Simulation summary

Q: What does B3LYP-D4/C-PCM with no outer waters give for aqueous [Cu(CH5N)(H2O)3]⁺ (roughly seesaw, singlet, ligand bound by 1 amine N; ligand, in any protonation state: methylamine)?
A: The copper–amine nitrogen bond length is 1.978 Å, the shortest Cu–O<sub>w</sub> bond distance is 2.041 Å and the longest Cu–OH2 bond length is 2.378 Å.

Q: What does B3LYP-D4/C-PCM with no outer waters give for aqueous [Cu(C5H7NO4)(H2O)]⁻ (distorted T-shaped, singlet, ligand bound by 1 amine N and 1 carboxyl O; ligand, in any protonation state: L-glutamate)?
A: The copper–amine nitrogen bond length is 1.972 Å, the distance from the Cu center to the coordinated carboxyl oxygen is 2.270 Å and the distance between copper and the coordinated water oxygen is 1.976 Å.

Q: What does B3LYP-D4/C-PCM with no outer waters give for aqueous [Cu(N2H4)(H2O)2]⁺ (T-shaped, singlet, ligand bound by 1 amine N; ligand, in any protonation state: hydrazine)?
A: The copper–amine nitrogen bond length is 1.953 Å, the shortest Cu–O<sub>w</sub> bond distance is 1.944 Å and the longest Cu–OH2 bond length is 2.518 Å.

Task: estimate the B3LYP-D4/C-PCM with no outer waters result for [Cu(NH<sub>2</sub>OH)(H<sub>2</sub>O)<sub>5</sub>]²⁺ in aqueous solution (octahedral, doublet, ligand bound by 1 amine N, protonated at O on N; ligand, in any protonation state: hydroxylamine).
Answer: copper–amine nitrogen bond length 2.009 Å, shortest Cu–O<sub>w</sub> bond distance 2.014 Å and longest Cu–OH2 bond length 2.367 Å

Task: estimate the B3LYP-D4/C-PCM with no outer waters result for the aqueous [Cu(NH<sub>2</sub>OH)(OH)] complex (linear, singlet, ligand bound by 1 amine N, protonated at O on N; ligand, in any protonation state: hydroxylamine).
Answer: copper–amine nitrogen bond length 1.928 Å and length of the Cu–O(H) bond 1.838 Å